* Mn2Co21B6 (space group Fm-3m), (100) surface: r²SCAN surface energy γ 2.53 J/m^2